monoclinic C<sub>5</sub>H<sub>3</sub>Cl<sub>2</sub>HgI<sub>2</sub>N (space group C2/c) by DFT-LDA → energy of formation -0.24 eV per atom